Simulation summary

Q: What does binary-encounter-Bethe (BEB) theory on G0W0 levels//ωB97X-D3(BJ) give for gaseous SnF3(OH) (name: trifluoro(hydroxo)tin) (remark: not checked against measurements)?
A: The total cross section for ionization by electron impact at 200 eV is 7.41 Å², the total cross section for ionization by electron impact at 500 eV is 4.81 Å² and the total cross section for ionization by electron impact at 1000 eV is 3.03 Å².

Q: What does transition-state theory on rev-vdW-DF2 with r2SCAN+rVV10's prefactor give for an isolated zinc adatom on the clean (0001) face of alpha-phase Al₂O₃ (remark: the same calculation in r2SCAN+rVV10 missed its lab check on barriers; only a scale, as the barrier is under 3 kT)?
A: The per-path rate constant for hopping in the lowest-barrier direction at 250 °C is 2.3e+11 s⁻¹ and the per-path rate constant for hopping in the lowest-barrier direction at 400 °C is 4.2e+11 s⁻¹.

Task: estimate the DFT-r2SCAN result for a Zn atom (with a share of the trapped electrons; neighbours O at 2.07, 2.14, 2.19 and 2.27 Å; nearest metal Zn at 2.73 Å; 1.46 Å from the defect) at an O vacancy (charge 0; the missing O was bonded to 2 In and 2 Zn; nearest metals Zn at 1.4 Å, Zn at 1.5 Å, In at 2.4 Å, In at 2.6 Å and Zn at 3.6 Å) in amorphous In-Ga-Zn oxide (In:Ga:Zn = 3:1:1) (remark: a learned potential made the glass).
Answer: additional s electron count in the atom's sphere compared with its defect-free value 0.06

Q: What does DFT-r2SCAN give for an added Au atom in TiC (space group #225) (having taken the site of one C, which it pushed off)?
A: The partial charge on gold from Bader analysis is -0.70 e, the local magnetic moment on Au is 0 μ_B, the trace of the relaxation volume tensor is 24.8 Å^3, the d_min(Au-C) is 2.19 Å and the d_min(Au-Ti) is 2.42 Å.

Q: What does DFT-r2SCAN give for a Ga atom (bonded to 4 O; 2.67 Å from the defect) at interstitial H (charge +1; as a hydroxyl; nearest metals Ga at 2.3 Å, Ga at 2.4 Å, Ga at 2.7 Å, Ga at 2.8 Å and In at 2.9 Å) in amorphous In-Ga oxide (In:Ga = 1:1) (remark: not checked against measurements; a learned potential made the glass; without the cell's charged background, about 0.2 eV higher per unit of positive charge; with the core hole its sign may differ)?
A: The initial-state gallium 1s core-electron binding energy minus its mean value in the film without defects is 0.19 eV and the initial-state ΔBE(Ga 1s) vs. the same atom without the defect is 0.27 eV.

Task: estimate the ωB97X-D3(BJ) result for the transition state of the gas-phase ligand exchange Ru(CH3)Cp(CO)2 + Zn(C2H5)2 → Ru(C2H5)Cp(CO)2 + Zn(C2H5)(CH3) (singlet path).
Answer: imaginary frequency ν‡ (absolute value) 91 cm⁻¹, bond length d_Ru–Zn of the additional bond between the two reacting species 2.59 Å, Mayer bond order of the extra ruthenium–zinc bond connecting the two reactant fragments 0.29 and Hirshfeld charge of the first reactant fragment 0.10 e

Task: estimate the PBEsol on HSE06 geometries result for an oxygen-for-nitrogen substitution next to a zirconium-for-aluminum substitution in 2H-AlN (charge -1, spin 1/2, about Cs symmetry, nucleus: Al with 4 N at 1.88 to 1.90 Å, 5.32 Å from the atom with the most spin, mean of 2 alike).
Answer: quadrupole coupling constant C_Q(²⁷Al) 1.58 MHz and net spin within the atom's Voronoi cell 0.005 electrons

Task: estimate the r2SCAN+rVV10 result for Sr-substituted polar orthorhombic Hf₀.₅Zr₀.₅O₂ with Sr on 3.12% of cation sites and 1.56% of the O sites vacant to compensate it ((111) film at -3% biaxial strain, one quasi-random Zr16Hf15SrO63 cell, uniform polarization reversal with oxygen crossing the cation planes, through Pbcm).
Answer: average anion displacement during polarization switching, measured against the cations 0.635 Å and effective anion charge averaged over the switching path -2.02 e

Q: What does HSE06 ΔSCF on r2SCAN geometries give for a Zn atom (neighbours O at 1.89, 1.99 and 2.05 Å; H at 1.64 Å; nearest metal In at 3.00 Å; 1.64 Å from the defect) at an O vacancy holding two H (charge 0; as two H on metals; the missing O was bonded to 3 In and 1 Zn; nearest metals In at 2.2 Å, Zn at 2.2 Å, In at 2.3 Å, In at 2.5 Å and Ga at 3.2 Å) in amorphous In-Ga-Zn-O (In:Ga:Zn = 4:1:1) (remark: not checked against measurements; a learned potential made the glass)?
A: The Zn 2p BE shift vs. mean Zn BE of the defect-free film is -0.37 eV.

Q: What does rev-vdW-DF2//r2SCAN+rVV10 give for the reaction SiH2Cl* → SiH2* + Cl* (decomposition of an adsorbed fragment; the group's Cl moves to a surface Si atom that is three or more bonds from its site, and its Si atom bonds to a surface Si atom that is two bonds from its site) at the two atoms of one dimer (Si-SiH2Cl and Si-Cl) on otherwise clean Si(001)-2×1 in which one Ge atom sits in the nearest like top site that has no bond to the site (2.36 nm² cell) (remark: not checked against measurements; the reference surface relaxed to a lower form)?
A: The ΔE_r to the product at the lowest-energy site found is -0.69 eV.

Task: estimate the optB88-vdW//rev-vdW-DF2 result for SiHCl3 adsorbed on Ru/Si-terminated CsCl-type RuSi(110) precovered with 14.4 Si per nm² (0.97 nm² cell) (remark: the same calculation in rev-vdW-DF2 missed its lab check on clean surfaces).
Answer: adsorption energy E_ads (negative = bound) -0.52 eV

Task: estimate the LAK on r2SCAN geometries result for an O atom (bonded to 2 Ga and 1 Zn; 3.24 Å from the defect) at an O vacancy with one H 2.6 Å away (charge -1; as H on metal; the missing O was bonded to 3 Ga; the metals nearest to the vacant site are Ga at 1.4 Å, Ga at 1.6 Å, Ga at 2.2 Å, Ga at 3.4 Å and Zn at 3.4 Å) in amorphous Ga-Zn-O with Ga:Zn = 2:1 (remark: such values missed their lab check; a learned potential made the glass; metals trap two of the electrons).
Answer: C_Q(¹⁷O) 5.21 MHz

Q: What does rev-vdW-DF2 give for an ordered monolayer of the thiol C6H6S (R-SH → RS* + ½ H2, R = phenyl) on pristine (111) facet of Al (3.63 molecules per nm², 1 per cell) (remark: not checked against measurements)?
A: The work function of the bare surface is 4.25 eV.

Task: estimate the ωB97M-V/SMD//B3LYP-D4 result for the first transition state in the aqueous oxidation of the Si-Si bond of Si(OH)3-Si(OH)3 (a cluster model of silicon) by HO2⁻ (3 further explicit waters, etchant at 1 mol/L, multistep oxidation; at this point: Si-O forms and H transfer).
Answer: Si–Si(leaving group) Wiberg bond index 0.79, IAO partial charge of the central Si 1.46 e and partial charge on the leaving silicon from intrinsic atomic orbital analysis 1.39 e

Q: What does DD-PBE0 give for a-In-Sn-Zn-O (In:Sn:Zn = 3:1:2) containing an H_i defect (145-atom sample no. 5, Fermi level at the conduction band minimum, against ½H2) (remark: a learned potential made the glass; not checked against measurements)?
A: The min. E_f over sites (charge state +1) is -1.21 eV and the formation energy at the most stable site in charge state -1 (hydride only at charge -1) is 0.88 eV.

Q: What does harmonic transition-state theory on r2SCAN+rVV10//rev-vdW-DF2 give for the decomposition of SiH₂I₂* to SiHI₂* + H* over silicon-terminated Mo₃Si(110) with preadsorbed bromine (7.4 atoms/nm²) (1.35 nm² cell) (remark: the same calculation in rev-vdW-DF2 missed its lab check on clean surfaces' barriers; the layer rearranges into a higher form than its reference, and a lower one may exist; only an estimate, as no saddle converged)?
A: The 200 °C forward rate constant, log10(k/s⁻¹) is 3.3, the 300 °C forward rate constant, log10(k/s⁻¹) is 4.9 and the 400 °C forward rate constant, log10(k/s⁻¹) is 6.0.